First-principles data

* Ti$_{2}$Rh$_{2}$CoNi$_{3}$ in Fmmm, #69: DFT-LDA (remark: doubtful: it includes the strain energy of another functional's geometry) energy of formation -0.52 eV/atom
* CuGaSnTe$_{4}$ in I-4, #82: DFT-LDA elastic constant C44 24.61 GPa, Poisson's ratio (Hill average) 0.259, longitudinal speed of sound in a polycrystal 3.211 km/s, transverse speed of sound in a polycrystal 1.830 km/s, elastic Debye temperature 195.6 K
* VNi$_{2}$Al$_{3}$ in P4/mmm, #123: DFT (PBEsol) density of states within about 0.2 eV of the Fermi level 0.455 states/eV per atom, shear modulus (Hill average) 78.86 GPa, Young's modulus (Hill average) 204.0 GPa, elastic constant C11 259.1 GPa, elastic constant C12 95.97 GPa, elastic constant C13 145.9 GPa
* InAu$_{2}$Sb in Pm, #6, +1.5% strain along [010], no Poisson relaxation: HSE06 hybrid DFT (remark: doubtful: it relaxed to a cell whose proportions differ from the given one's by over 8%) calculated band gap 0.00 eV